DFT (r2SCAN) predicts that Vac_Ga⁰ in CuPt-ordered InGaP₂ (R3m) (supercell of 28 atoms) has a mean outward NN displacement Δr around the defect of -0.668 Å and a maximum host-atom displacement of 2.249 Å.